Simulation summary

rev-vdW-DF2 run on Ir3AlPb2I2 in Imm2, #44 finished: formation energy from the elements = 0.08 eV atom⁻¹
PBEsol run on Cr3Mn3Pt2 in P-6m2, #187 finished: formation energy from the elements = -0.15 eV atom⁻¹
PBE run on Ba2ZrTiO6 in Fm-3m, #225 (remark: doubtful: it includes the strain energy of another functional's geometry) finished: formation energy from the elements = -3.16 eV atom⁻¹
PBEsol run on HfZr in Pm-3m, #221 finished: formation energy from the elements = 0.12 eV atom⁻¹